Computed values

r2SCAN meta-GGA gives CdHg3SeTe3 in Cm an energy of mixing from Cd4SeTe3 and Hg4SeTe3 in the Cm structure of -4.811 meV/atom.